Task: estimate the GW (G₀W₀@r2SCAN) result for the TiSiO$_4$ (100) surface (P$\bar{4}$2$_1$m, No. 113) (4.4 Å thin film).
Answer: calculated bandgap energy 6.65 eV

Q: What does r²SCAN give for AuKS$_3$ (C2/c, No. 15)?
A: The calculated bandgap energy is 2.02 eV.

Task: estimate the HSEsol+SOC result for Ga$_2$ZrHf$_5$O$_2$ (Amm2, No. 38).
Answer: calculated bandgap energy 0.00 eV

Task: estimate the PBEsol result for the Sc$_4$SbTe$_3$ (100) surface (I4/mmm, No. 139) (8.7 Å thin film).
Answer: calculated bandgap energy 0.00 eV